| Compound | Space group | Functional | Remark | Calculated band gap [eV] |
|---|---|---|---|---|
| FeNi₂O₃ (iron nickel oxide) | #164 | PBE+U | not the ground state | 0.00 |